DFT results

Crystal, Symmetry, System, Method, Remark, Highest optical phonon frequency at Γ [cm^-1]
BaSrSe2O6, R-3, -, r2SCAN+D4, without LO-TO splitting, 797
PbZn3S3Te, "P3m1, No. 156", on the lattice of HgZn3S3Te, PET-MAD-S 1.6 (machine-learned potential), without LO-TO splitting, 361
ordered Zn0.5Cd0.5AlI4, "P1, No. 1", -, HSE06+D3(BJ), without LO-TO splitting, 391
ordered Rb0.5Na0.5GaSi, "P4mm, No. 99", -, PET-OMat-S (machine-learned potential), without LO-TO splitting, 257
LiHg2BSe4, "I-4, No. 82", -3% biaxial strain in the (001) plane, hybrid DFT (HSE06), without LO-TO splitting, 604
ordered Na0.5Li0.5AlTe2, "I-4, No. 82", -, DFT (PBEsol), without LO-TO splitting, 324
In4Se5S, Cm, +2.4% uniaxial strain along [010], rVV10, without LO-TO splitting, 260
ScAl2N3, "Cmc21, No. 36", -, DFT (r2SCAN), without LO-TO splitting, 797
TiVAs, "P4/nmm, No. 129", -, DFT (PBEsol), without LO-TO splitting, 320
TiSn, P63/mmc, on the lattice of TiGe, vdW-DF-C09, without LO-TO splitting, 364
CuNiO2, "C2/m, No. 12", +1% biaxial strain in the (001) plane, DFT (r2SCAN), doubtful; without LO-TO splitting, 545
MgSnHg2S4, I-42m, -, DFT (r2SCAN), without LO-TO splitting, 326